Simulation summary

formula; space group; system; experiment; theory; remark; result
ReMoS₄; -; sheet; -; r²SCAN; -; work function 4.63 eV
NbTiSi₄; Amm2; -; -; GGA-PBEsol; -; density of states within about 0.2 eV of the Fermi level 0.413 states/eV per atom
Hg2CuTi-type CoTi₂Si; -; ε_biax = +1% in the (001) plane; -; GGA-PBE; -; volume 13.8 Å³ per atom
Mg₂HgSeTe₂; P3m1; ε_biax = +1.2% in the (0001) plane; -; PBE+D3(BJ); -; volume 32.0 Å³ per atom
ZnLiCsF₄; P4/mmm; -; -; GGA-PBE; -; volume 17.2 Å³ per atom
sphalerite ZnSe; -; ε_biax = +1% in the (001) plane; unstrained ZnSe (F-43m): static permittivity 9.1 (clamped); GGA-PBEsol; doubtful; static dielectric constant 10.4
ScLaCaO₄; I4mm; -; -; r²SCAN; -; formation energy -3.03 eV per atom
ZrHfSrBaO₆; Pmmm; uniaxial strain ε = -0.5% along [001]; -; GGA-PBEsol; -; "lattice constant a 4.145 Å; lattice constant b 5.872 Å; lattice constant c 5.833 Å; density 6.910 g/cm³; mean distance to the nearest neighbour 2.236 Å; shortest distance from O to its first shell of neighbours 2.063 Å"
Co₄FeDy; P6̄m2; -; -; PET-OMat-S (machine-learned potential); -; formation energy -0.13 eV per atom
Mg2SnGeO6; R3; -; -; RPBE; doubtful: it includes the strain energy of another functional's geometry; formation energy -1.85 eV per atom
SnCuO₂; P4mm; uniaxial strain ε = -2% along [100]; -; PBE+D3(BJ); doubtful; energy relative to the unstrained cell 2.479 meV/atom
Pd₉FeMn₂; P4/mmm; keeping the Mn₂FeNi₉ lattice; -; r2SCAN+rVV10; -; "density of states within about 0.4 eV of the Fermi level 0.564 states/eV per atom; spin polarisation near the Fermi level -0.73 %; largest spin moment on one atom 3.729 μB"
Ni₄La₃Si₄; Immm; ε_biax = -1% in the (001) plane; -; GGA-PBEsol; -; "density of states within about 0.4 eV of the Fermi level 0.794 states/eV per atom; energy relative to the unstrained cell 1.791 meV/atom; mean in-plane stress, positive in tension -1.480 GPa"
scheelite-type TcAgO₄; -; ε = +3% along [001], all other strain components zero; -; HSE; -; theoretical smallest direct gap 3.093 eV
Al4PAs3; Amm2; -; -; LDA; -; hole mass (harmonic mean over directions) 0.249 m_e
TiWO5; I4mm; -; -; PET-OMAD-S (machine-learned potential); -; volume 17.4 Å³ per atom
SnGeN2; Ima2; -0.75% biaxial strain in the (001) plane; -; PBE0@PBE; -; theoretical band gap 1.83 eV
SnSiO₄; I4₁/amd; -; -; WC; -; hole mass (harmonic mean over directions) 2.327 m_e
body-centered cubic Nb; -; -; -; WC; -; "density of states within about 0.2 eV of the Fermi level 1.472 states/eV per atom; mean Fermi velocity 5.759 10⁵ m/s"
GaInN₂; P3m1; ε = +1.5% along [11̄00], all other strain components zero; -; GGA-PBEsol; doubtful: the gap is so narrow that the bands may be inverted; hole mass (harmonic mean over directions) 0.117 m_e
Cu₃Sr₂O₄Br₂; I4/mmm; -; -; r²SCAN; -; magnetic moment 0.10 μB per atom
Cu6AsPO8; P23; -; -; GGA-PBEsol; doubtful; density of states within about 0.4 eV of the Fermi level 0.222 states/eV per atom
HfW2Ti5C8; C2/m; -; -; PET-OMat-S (machine-learned potential); -; "shear modulus (Hill average) 183.4 GPa; Young's modulus (Hill average) 448.8 GPa; Poisson's ratio (Hill average) 0.224; longitudinal speed of sound in a polycrystal 7.700 km/s; transverse speed of sound in a polycrystal 4.595 km/s; elastic Debye temperature 690.8 K"
rhombohedral V₂O₃; -; keeping the Cr₂O₃ lattice; unstrained V2O3 (R-3c): ordered moment 1.2 μB (for V); optB88-vdW; -; "density of states within about 0.2 eV of the Fermi level 0.854 states/eV per atom; largest spin moment on one atom 1.181 μB"